r2SCAN predicts that orthorhombic HfTi3Pt6Ni6 [Fmm2, orthorhombic] has an E_mix (ref. Ti2Pt3Ni3 and Hf2Pt3Ni3, both Pmmm) of 5.882 meV atom⁻¹.